Simulation summary

DFT-r2SCAN predicts that magnesite (magnesium carbonate) [No. 167] (at 15 GPa) has a relative change in volume ΔV/V0 of -9.657 %. DFT-HSE06 gives Y2RuNi [No. 123] an average volume per atom of 19.3 Å3/atom. DFT-HSE06 gives Ba5SSe4 [No. 71] a calculated minimum direct band gap of 2.938 eV. SG4 gives SrSF6 [No. 12] (remark: doubtful: it includes the strain energy of another functional's geometry) a formation energy of -2.29 eV per atom. WC predicts that CsLuO2 [No. 194] has a hole eff. mass (directional harmonic avg.) of 1.139 m_e. SevenNet-l3i5 (machine-learned potential) predicts that Cs2AgI [No. 123] has a lowest optical phonon frequency at Γ (imaginary shown as negative) of 23.89 1/cm. rev-vdW-DF2+SOC gives K2TaRuO6 [No. 225] a net spin moment of 0.14 μB/atom. GW (G0W0@HSE06) gives Ga7AlSe8 [No. 156] a calculated minimum direct band gap of 2.519 eV. DFT-PBEsol gives Rb3TeH [No. 221] a bulk modulus K of 15 GPa. DFT-PBEsol predicts that La2InAl [No. 225] has a lowest optical phonon frequency at Γ (imaginary shown as negative) of 114.8 1/cm. AM05 gives Ca2SbBr [No. 123] a bulk modulus K of 36 GPa. DFT-PBEsol predicts that Ga4AlP2As3 [R3m] (-1.5% biaxial strain in the (0001) plane) has a calculated minimum direct band gap of 1.070 eV. DFT-r2SCAN predicts that FrAuS [Cmcm] has an average volume per atom of 35.8 Å3/atom. PET-OMAD-S (machine-learned potential) predicts that Rb2LaBiTe3S [Pm] has a transverse acoustic velocity vT in polycrystalline form of 1.558 km s⁻¹ and a θD from the mean sound velocity of 156.0 K. MACE-MPA-0 (machine-learned potential) predicts that KGeSb [No. 186] (remark: without LO-TO splitting) has a highest optical phonon frequency at Γ of 186 1/cm. TM predicts that MgZrIrIn [No. 216] (+3% uniaxial strain along [110], other dimensions held) has a calculated band-gap energy of 0.68 eV. vdW-DF2 predicts that Ti4AuIn3 [P4/mmm] has a formation energy of -0.05 eV per atom. DFT-r2SCAN predicts that WMo2Co2 [No. 107] has a net spin moment of 0.42 μB/atom. r2SCAN+SOC predicts that In3GaP3Sb [No. 160] has an average volume per atom of 26.5 Å3/atom. r2SCAN+D3(BJ) predicts that NaNbOCl4 [No. 5] (remark: doubtful) has an effective mass of electrons of 1.53 m_e. PET-OMAD-S (machine-learned potential) gives CaCd5 [P6/mmm] a formation energy of -0.21 eV per atom. DFT-r2SCAN predicts that Mg2SnGeN4 [No. 31] has a lowest optical phonon frequency at Γ (imaginary shown as negative) of 107.5 1/cm, a mean electronic dielectric constant ε∞ of 5.123 and a direction-averaged n(0) of 2.263. DFT-PBEsol predicts that SrPt3P [No. 107] has an electrical resistivity at 300 K of 58.0 micro-ohm cm. DFT-HSE06 gives ScPtCuZn [No. 119] (on the lattice of ScPtPdZn) a N(E) within ~0.2 eV of EF of 0.469 states/eV per atom and an average Fermi velocity of 5.546 10⁵ m/s. SevenNet-l3i5 (machine-learned potential) gives Ca2ZrTiO6 [No. 12] an average volume per atom of 12.5 Å3/atom. DFT-r2SCAN predicts that Co2AlSi2 [No. 164] has a ρph(300 K) in the ab plane of 7.452 micro-ohm cm, a phonon resistivity ρph parallel to c at T = 300 K of 10.96 micro-ohm cm, an electron-phonon coupling constant λ of 0.164 and an electronic MFP λe (T = 300 K) of 18.35 nm. DFT-HSE06 gives SrCuGe [P63/mmc] (remark: without LO-TO splitting) a highest optical phonon frequency at Γ of 213 1/cm. DFT-PBEsol gives ilmenite-type MgSnO3 [R-3] an isotropic shear modulus μ (Hill approximation) of 78.68 GPa, an aggregate Young's modulus Y (VRH) of 201.4 GPa, an elastic stiffness c11 of 288.9 GPa, an elastic stiffness c12 of 124.2 GPa, an elastic stiffness c13 of 83.63 GPa and an elastic stiffness c33 of 228.9 GPa. DFT-HSE06 gives GaB2NAs2 [No. 156] (at 1.5 GPa) a calculated band-gap energy of 0.91 eV. PET-OMat-S (machine-learned potential) predicts that Mo2PtNi [No. 123] (remark: without LO-TO splitting) has a highest optical phonon frequency at Γ of 207 1/cm. MACE-MPA-0 (machine-learned potential) predicts that MgYZn2Hg [No. 119] has a formation energy of -0.28 eV per atom. As measured, unstrained SiO2 (amorphous) has a refractive index of 1.458 (visible). As measured, unstrained SiO2 (α-quartz, P3121) has an exciton binding energy of 0.6 eV (single crystal, approximate, absorption edge minus first exciton peak). G0W0+BSE predicts that SiO2 [C2] (-1.6% biaxial strain in the (010) plane) has a ground-state direct-exciton binding energy of 1.319 eV and a real part of the complex refractive index at 589 nm with excitonic effects of 1.476.